r2SCAN meta-GGA predicts that magnesium nickel phosphide (MgNi₂P) (Pnma) has a net spin moment of 0.00 Bohr magnetons per atom.
r2SCAN meta-GGA gives Ti5Si4 (Pnma) a net spin moment of 0.00 Bohr magnetons per atom.
r2SCAN meta-GGA gives lutetium nickel boride (Lu₂Ni₅B₄) (C2/m) a net spin moment of 0.00 Bohr magnetons per atom.
r2SCAN meta-GGA gives La₈GeP₅ (I-4) a net spin moment of 0.05 Bohr magnetons per atom.
r2SCAN meta-GGA predicts that nickel zinc silicide (Ni₃ZnSi₂) (P1) has a net spin moment of 0.00 Bohr magnetons per atom.
r2SCAN meta-GGA predicts that the Cs-Au-Bi compound Cs₂Au₃Bi₄ (Fmmm) has a net spin moment of 0.00 Bohr magnetons per atom.
r2SCAN meta-GGA gives tetragonal tungsten disilicide a net spin moment of 0.00 Bohr magnetons per atom.